Computed values

According to DFT (r2SCAN), Pb<sub>2</sub>TeO<sub>5</sub> in C2/c has a density of 8.70 g/cc, an energy relative to competing phases of -29 meV/atom and an atomization energy per atom of 4.02 eV atom⁻¹. In the lab, it shows a density of 8.806 g/cm³ (ottoite, calculated from X-ray cell).